Simulation summary

With DFT (r2SCAN), we obtain for triclinic Ga<sub>2</sub>Nb<sub>11</sub>O<sub>18</sub> in P-1 a shear modulus of 73 GPa and a Young's modulus of 187 GPa.
With r²SCAN+rVV10, we obtain for the (110) surface of Cu3VO4 in I-42m (remark: perhaps lowered by a distortion) a surface energy of 0.7 J/m2.
With r²SCAN with independent particles and HSE06's gap, where absorption reaches 1 per μm, we obtain for rhombohedral Mg<sub>7</sub>HfSn<sub>7</sub>GeF<sub>48</sub> in R3 (gap: HSE06, wavelength: 589, thickness: 500) (remark: by direct transitions alone, 0.07 eV above the indirect gap) a photon energy at which absorption reaches 1 per μm of 4.86 eV.
Calculations on the (11-20) surface of CsLaTh2O6 in P-3m1 with DFT (r2SCAN) yield a semilocal ionisation energy of 4.22 eV and a semilocal electron affinity of 1.01 eV.